{"formula": "SrMoS4", "sg": "I41/a, tetragonal", "xc": "PBEsol", "elastic modulus C13 [GPa]": 29.51, "elastic modulus C33 [GPa]": 50.21, "elastic modulus C44 [GPa]": 12.26, "Poisson's ratio ν_H in the Hill approximation": 0.377, "aggregate compressional wave velocity V_P [km s⁻¹]": 3.885, "polycrystalline transverse sound velocity [km s⁻¹]": 1.729}
{"formula": "Ni3Si", "sg": "Pm-3m", "xc": "HSE06", "min. optical phonon freq. at Γ (imag. as negative) [1/cm]": 207.8}